Computed values

Calculations on Pb$_2$SeTe in P4/nmm (biaxially strained by +2.4% in the (001) plane, cell otherwise fixed) with DFT (PBEsol) (remark: doubtful) yield a ΔE vs. the undeformed cell of 14.12 meV/atom.
With r2SCAN+D4, we obtain for BiZnCsF$_6$ in P312 (biaxially strained by -1.5% in the (10-10) plane) a ΔE vs. the undeformed cell of 0.618 meV/atom and a mean in-plane normal stress in the tension-positive convention of -0.326 GPa.